DFT results

HSE06 predicts that W4O6I5Br3 (P1) (remark: doubtful: it includes the strain energy of another functional's geometry) has an energy of mixing ΔE_mix (reference states: W2O3I4 and W2O3Br4, both in space group C2/m) of -5.800 meV/atom.